DFT results

Compound & Space group & System & Functional & Result & observed \\
\hline
Ni2Rh2Al5Si3 & Fmm2 & - & PET-OMat-S (machine-learned potential) & bulk elastic modulus 129 GPa & - \\
Y₃Ni₃Cd₂N₂ & R3̄m & - & PBEsol+DMFT & calculated band-gap energy 0.00 eV & - \\
1T-VS2 & P-3m1 & -1% biaxial strain in the (10-10) plane & r2SCAN+D3(BJ) & c-axis lattice parameter 5.721 Å; mass density 3.851 g/cc; mean nearest-neighbour (NN) spacing 2.328 Å; minimum first-shell coordination distance d_min of V 2.328 Å; largest V–ligand distance in the first coordination shell 2.336 Å; strain perpendicular to the (101̄0) plane 0.248 % & unstrained VS2 (octahedral coordination, P-3m1): a = 3.221, c = 5.755 Å \\
indium monoantimonide & Pmna & - & optB88-vdW & density of states within about 0.4 eV of the Fermi energy 0.533 states/eV per atom & - \\